Calculated properties

bare anatase TiO2(101), ordered monolayer of the carboxylic acid C8H8O2 (R-COOH → RCOO* + H*, R = benzyl, H* on a surface anion), 2.58 molecules per nm², 1 per cell by BEEF-vdW on rev-vdW-DF2 geometries (remark: this kind of calculation missed its lab check; such changes were mostly too negative) → work function shift relative to the uncoated surface, from the vacuum potential step in the absence of band bending -1.23 eV
4H-SiC(0001), with one OH on each top Si atom, ordered monolayer of the silanetriol C2H8O3Si (O-H* + R-Si(OH)3 → O-Si(OH)2R* + H2O, R = ethyl), 4.88 molecules per nm², 2 per cell by r²SCAN+rVV10 on rev-vdW-DF2 geometries (remark: this kind of calculation missed its lab check; on the hexagonally stacked one of this polytype's two terraces; such changes were mostly too negative; the silanes aren't cross-linked; the uncoated slab has two close forms, which differ in work function) → work function shift relative to the uncoated surface, from the vacuum potential step in the absence of band bending -0.13 eV
bare Al(111), ordered monolayer of the alkyne C14H26 (R-C≡CH → RCC* + ½ H2, R = dodecyl), 3.63 molecules per nm², 1 per cell by rev-vdW-DF2 (remark: this kind of calculation missed its lab check; such changes were mostly too negative; a thicker slab binds a little more weakly) → overlayer-induced change in work function ΔW -1.20 eV
Si(111), with one OH on each top Si atom, ordered monolayer of the aminosilane C16H37NSi (O-H* + R-SiMe2(NMe2) → O-SiMe2R* + HNMe2, R = dodecyl), 3.13 molecules per nm², 2 per cell by BEEF-vdW on rev-vdW-DF2 geometries (remark: this kind of calculation missed its lab check; such changes were mostly too negative; includes a rearrangement of the surface) → work function shift relative to the uncoated surface, from the vacuum potential step in the absence of band bending -0.37 eV
adsorbate-free Ru(0001) surface, ordered monolayer of the carboxylic acid C8H8O2 (R-COOH → RCOO* + ½ H2, R = benzyl), 4.54 molecules per nm², 2 per cell by BEEF-vdW on rev-vdW-DF2 geometries (remark: this kind of calculation missed its lab check; such changes were mostly too negative) → overlayer-induced change in work function ΔW -1.21 eV
unfunctionalized AlN(10-10), ordered monolayer of the sulfonic acid C10H5F17O3S (R-SO3H → RSO3* + H*, R = 1H,1H,2H,2H-perfluorodecyl, H* on a surface anion), 2.59 molecules per nm², 2 per cell by BEEF-vdW on rev-vdW-DF2 geometries (remark: this kind of calculation missed its lab check; such changes were mostly too negative) → work function shift relative to the uncoated surface, from the vacuum potential step in the absence of band bending 0.32 eV
adsorbate-free Pd(111) surface, ordered monolayer of the amine C4H11N (R-NH2 → RNH2*, R = butyl), 5.09 molecules per nm², 1 per cell by BEEF-vdW on rev-vdW-DF2 geometries (remark: this kind of calculation missed its lab check; r2SCAN+rVV10's magnetism here may be an artefact; such changes were mostly too negative) → overlayer-induced change in work function ΔW -3.08 eV
adsorbate-free Rh(111) surface, ordered monolayer of the thiol C11H24S (R-SH → RS* + ½ H2, R = undecyl), 4.6 molecules per nm², 2 per cell by rev-vdW-DF2 (remark: this kind of calculation missed its lab check; such changes were mostly too negative) → overlayer-induced change in work function ΔW -1.73 eV